With HSE06 hybrid DFT, we obtain for ZnAl2S4 in P-42m an E_form of -1.2 eV atom⁻¹.
With r2SCAN+SOC, we obtain for RuMo2Ti in I4/mmm, tetragonal a DOS within ~0.2 eV of EF of 0.438 states/eV per atom.
With r2SCAN meta-GGA, we obtain for Al3ZnZr2 in R-3m, rhombohedral a cell volume per atom of 17 Å³ per atom.
With DFT (PBEsol), we obtain for Mn3Nb2Sc in P4/mmm, tetragonal a vt (polycrystal) of 3.007 km s⁻¹ and an elastic Debye temperature θD of 413.3 K.
Calculations on TaTi2LuO8 in I-4m2, tetragonal with DFT (PBEsol) (remark: doubtful) yield a reciprocal of the direction-averaged inverse hole effective mass of 1.801 mₑ.
With HISS, we obtain for La2AgAl7 in P4mm a cell volume per atom of 21 Å³ per atom.
Calculations on FeInBaF6 in P3m1, trigonal with PBEsol+DMFT yield a highest long-lived on-site d-electron moment in the paramagnetic (PM) phase of 4.827 μB and a largest equal-time local magnetic moment of any d shell of 4.843 μB.
With r2SCAN meta-GGA, we obtain for PdV5 in Cmmm, orthorhombic (lattice parameters set to Nb5Pd values) (remark: doubtful) a mean NN distance of 2.747 angstrom and an average first-shell bond length around the V site of 2.993 angstrom.
Calculations on CoMn3Rh2Ti6 in I4mm, tetragonal with DFT (PBEsol) yield a cell volume per atom of 13 Å³ per atom.
With HSE06 hybrid DFT, we obtain for VNb3Ta4 in P4/mmm, tetragonal (remark: doubtful: it includes the strain energy of another functional's geometry) an E_form of 0.0 eV atom⁻¹.
Calculations on Sn2Pb2MgS5 in Imm2, orthorhombic with DFT (PBEsol) yield a theoretical band-gap energy of 0.0 eV.
With DFT (PBEsol), we obtain for Ta2Ni3Ir in R-3m (remark: without LO-TO splitting) a highest-frequency Γ mode without LO–TO splitting of 400 cm-1.
Calculations on AuNaRb3ICl2 in Pm, monoclinic with PBEsol+D3(BJ) yield an electron band mass of 0.63 mₑ.
With DFT (PBEsol), we obtain for CuRu4Nb3 in I4/mmm, tetragonal (-3.6% (001) biaxial strain, out-of-plane dimension fixed) a wavenumber of the lowest-lying optical phonon at the Brillouin zone centre (negative if imaginary) of 110.4 cm-1.
Calculations on InAu2 in Cmcm, orthorhombic with DFT (PBEsol) yield a DOS within ~0.2 eV of EF of 0.324 states/eV per atom, a direction-averaged ωp of 7.750 eV and a directionally averaged resistivity–mean free path product of 9.801 10⁻¹⁶ Ω m².
Calculations on Rb2ICl in Amm2, orthorhombic with PET-OMAD-S (machine-learned potential) yield a vt (polycrystal) of 1.297 km s⁻¹ and an elastic Debye temperature θD of 124.7 K.